With vdW-DF-cx, we obtain for Cr2O4Ti in C2/c a calculated largest E_g near the Fermi energy of 0.737 eV and a calculated ε(lowest unoccupied) − ε(highest occupied) of 0.737 eV.
Calculations on AlFeMgO4 in Imma with TPSS yield a calculated largest E_g near the Fermi energy of 1.519 eV and a calculated ε(lowest unoccupied) − ε(highest occupied) of 1.519 eV.
With HISS, we obtain for a substitutional Cd impurity at the Ga site in GaO4ScZn in Imma (1 in 4) a calculated largest E_g near the Fermi energy of 3.634 eV, a net magnetic moment of the simulation cell (spin only) of 1 μB and a largest local spin magnetic moment μ_spin of 0.175 μB.
With HSE06, we obtain for a substitutional S impurity at the As site in AlAs4In3 in I-42m (1 in 16) a calculated largest E_g near the Fermi energy of 0.762 eV and a calculated ε(lowest unoccupied) − ε(highest occupied) of 0.000 eV.